AsAuEu [P6₃/mmc], (112̄0)-oriented surface, 6.6 Å thick layer; r2SCAN; density of states N(E) averaged over approximately EF ± 0.2 eV 1.605 states/eV per atom; spin polarization near the Fermi level 95.35 %; largest atomic spin magnetic moment 6.905 Bohr magnetons
Pd₄Pt [I4/m], (110)-oriented surface, 4.3 Å thick layer; HSE06 (remark: doubtful: it includes the strain energy of another functional's geometry); γ_surf 1.59 J/m²